Calculated properties

(510)-oriented orthorhombic Bi2O8Sb2Si surface (space group Pcca, #54)
functional: r²SCAN
remark: may be polar
specific surface energy: 0.58 J m-2